DFT (r2SCAN) run on La₂CoPdC (#123), silver-on-palladium substitution (AgPd), on 1 of 6 sublattice sites finished: lattice constant a = 5.329 Å, lattice constant c = 3.605 Å, mean distance from the doped site to its 22 nearest neighbours = 3.718 Å, change in volume per atom = 0.620 %
DFT (r2SCAN) run on Ti₆CSb₂(101) surface (#225), film thickness 9.6 Å finished: surface energy = 1.43 J/m²
hybrid DFT (HSE06) run on Sc5Al3N8 (R-3m), C substituting for N (site 3 of 4), 4.17% C finished: computed widest gap near the Fermi level = 0.875 eV, computed gap between filled and empty levels = 0.000 eV
DFT (r2SCAN) run on KNa₂(101̄0) surface (#194), film thickness 6.3 Å finished: surface energy = 0.17 J/m²
hybrid DFT (HSE06) run on AuInBi (#156), zinc-on-indium substitution (ZnIn) (site 1 of 3), on 1 of 12 sublattice sites (remark: doubtful: it includes the strain energy of another functional's geometry) finished: substitution energy = 0.18 eV
DFT-PBEsol run on MgYNiCu (#216) finished: formation energy = -0.20 eV per atom
r²SCAN+rVV10 run on LaY₂IrO₇ (#63) (remark: doubtful: it includes the strain energy of another functional's geometry) finished: formation energy = -2.99 eV per atom
BEEF-vdW run on TiPd₂In(112̄0) surface (#194), film thickness 8.7 Å finished: computed band gap = 0.00 eV
rVV10 run on CrAl₁₂(001) surface (#204), film thickness 3.7 Å (remark: doubtful) finished: magnetic moment = 0.26 μB per atom
r²SCAN+SOC run on Sc₃IrRh₂Sn₃(101̄0) surface (#189), film thickness 6.4 Å finished: work function = 3.92 eV
DFT (r2SCAN) run on Y₃GaSi₃(010) surface (#44), film thickness 10.4 Å finished: density of states within about 0.2 eV of the Fermi level = 0.546 states/eV per atom
hybrid DFT (HSE06) run on CsAu2F7 (C2/c), (001) surface, 12.6 Å film finished: computed band gap = 4.14 eV
DFT (r2SCAN) run on CaRh2Si2 (I4/mmm), (100) surface, 4.0 Å film finished: mean distance to the nearest neighbour = 2.451 Å, distance between the film's outermost nuclei = 2.038 Å, shortest distance between two atoms = 2.313 Å
DFT-PBEsol run on CaMg₂La (#225), titanium-on-calcium substitution (TiCa), on 1 of 8 sublattice sites (remark: doubtful) finished: largest spin moment on one atom = 1.454 μB
DFT-PBEsol run on Cs2Sb (Pnma), neutral Cs vacancy (11-fold site), 48-atom cell (remark: doubtful: the result may have an error that comes from the set-up or the analysis) finished: largest spin moment on one atom = 0.027 μB
DFT-PBEsol run on T′-La2CuO4 (I4/mmm), Eu substituting for La, 1 in 10 finished: density of states within about 0.4 eV of the Fermi level = 0.357 states/eV per atom, spin polarisation near the Fermi level = 51.24 %, net spin moment of the cell = 5.735 μB, largest spin moment on one atom = 5.888 μB